Q: What does ωB97X-D3(BJ) give for gaseous Y(SH)3⁺ (doublet, cation of: tris(sulfanyl)yttrium)?
A: The length of the shortest bond between central Y and ligand S is 2.451 angstrom, the maximum Y–S distance (central atom to ligand) is 2.584 angstrom, the smallest S–Y–S bond angle is 67 ° and the largest ∠S–Y–S is 108 °.